First-principles data

Within HSE06 on r2SCAN+rVV10 geometries, a 5-layer stack of BN in Ab Bc Ca Ab Ba stacking (site letters run upward through the stack, cations lowercase and anions uppercase) (remark: not checked against measurements) is found to have a valence band maximum relative to the vacuum above (at K) of -6.274 eV, a share of the valence band maximum on layer 1 from the bottom of 100 %, a share of the valence band maximum on layer 2 from the bottom of 0.00 %, a share of the valence band maximum on layer 3 from the bottom of 0.00 %, a share of the valence band maximum on layer 4 from the bottom of 0.00 % and a share of the valence band maximum on layer 5 from the bottom of 0.00 %.